DFT-HSE06 gives the Ca$_2$ScBiO$_6$(010) surface (#14) (thickness t = 5.8 Å) a γ$_{surf}$ of 1.2 J m-2.
DFT-r2SCAN gives the (100) surface of Hf2TaMoSi2 (Pmn21) (5.3 Å film) a γ$_{surf}$ of 2.9 J m-2.
optPBE-vdW predicts that the Ag$_7$Cu(100) surface (#65) (thickness t = 11.7 Å) (remark: doubtful: it includes the strain energy of another functional's geometry) has a γ$_{surf}$ of 1.0 J m-2.
HSE12s predicts that the Zr$_2$Ru$_3$PdSi$_3$(010) surface (#38) (thickness t = 5.4 Å) (remark: doubtful: it includes the strain energy of another functional's geometry) has a γ$_{surf}$ of 2.6 J m-2.
MS0 gives the ZnInAsTe(11$\bar{2}$0) surface (#160) (thickness t = 10.7 Å) (remark: doubtful: it includes the strain energy of another functional's geometry) a γ$_{surf}$ of 0.4 J m-2.
vdW-DF2 gives the Ge$_9$C(100) surface (#44) (thickness t = 7.7 Å) (remark: doubtful: it includes the strain energy of another functional's geometry) a γ$_{surf}$ of 0.7 J m-2.
DFT-r2SCAN predicts that the (001) surface of scheelite-type BaWO4 (I41/a) (9.4 Å film) has a γ$_{surf}$ of 0.5 J m-2.
DFT-HSE06 gives the Cs$_2$MgI$_4$(100) surface (#139) (thickness t = 8.7 Å) a γ$_{surf}$ of 0.1 J m-2.
DFT (LDA) predicts that the Ti$_2$InN MAX phase(11$\bar{2}$0) surface (thickness t = 6.1 Å) (remark: doubtful: it includes the strain energy of another functional's geometry) has a γ$_{surf}$ of 2.2 J m-2.
DFT-r2SCAN gives the (001) surface of Pb5SSe4 (I4/m) (12.1 Å film) a γ$_{surf}$ of 0.2 J m-2.
vdW-DF2 gives the Ti$_3$Ni(001) surface (#63) (thickness t = 6.1 Å) (remark: doubtful: it includes the strain energy of another functional's geometry) a γ$_{surf}$ of 1.6 J m-2.
DFT-PBEsol predicts that the (110) surface of Hf3GaN (Cmcm) (9.5 Å film) has a γ$_{surf}$ of 2.4 J m-2.
SevenNet-l3i5 (machine-learned potential) predicts that the (001) surface of NiAuSn2 (Pmmn) (9.0 Å film) has a γ$_{surf}$ of 0.5 J m-2.
PET-OMat-S (machine-learned potential) predicts that the SnZrBr$_6$(11$\bar{2}$0) surface (#148) (thickness t = 10.2 Å) has a γ$_{surf}$ of 0.1 J m-2.
AM05 gives the ordered Sn$_{0.5}$Ge$_{0.5}$Se$_{0.5}$Te$_{0.5}$(010) surface (#160) (thickness t = 10.4 Å) (remark: doubtful: it includes the strain energy of another functional's geometry) a γ$_{surf}$ of 0.4 J m-2.
r2SCAN+rVV10 predicts that the CoNiInSb(001) surface (#4) (thickness t = 15.3 Å) has a γ$_{surf}$ of 0.8 J m-2.